monoclinic Ag₂HgGeSSe₃ in Cm, (010) surface, 12.4 Å thick
functional: PBEsol
E_vac − E_CBM: 5.07 eV

NiSe₂, Br_Se in a sheet, 5.56% Br doping
functional: r2SCAN
E_vac − E_CBM: 5.13 eV

orthorhombic perovskite NaCoF₃, (100) surface, 8.4 Å thick
functional: r2SCAN+rVV10
remark: not the ground state
E_vac − E_CBM: 3.79 eV

monoclinic CsMgInAs₂ in C2/m, (010) surface, 4.4 Å thick
functional: r2SCAN
E_vac − E_CBM: 2.55 eV